First-principles data

With one-shot HSE06 on r²SCAN+rVV10 orbitals and geometries, we obtain for an m-Hf0.5Zr0.5O2 (-101) slab in vacuum (P21/c, 8 cation layers) (planes occupied alternately by Hf and Zr, each termination modified by 1 × (2 N instead of 3 O) in a 35 Å² cell) (remark: not checked against measurements; the k-mesh can miss a band edge) an electron affinity (EA) based on the bulk conduction band edge, averaged over the top and bottom surfaces of 2.26 eV.

Calculations on an m-HfO2 (100) slab in vacuum (P21/c, 6 cation layers) (biaxial strain ε = +1.5%, bare surfaces) with r²SCAN+rVV10 (remark: not checked against measurements; the k-mesh can miss a band edge) yield an electron affinity (EA) based on the bulk conduction band edge, averaged over the top and bottom surfaces of 3.48 eV.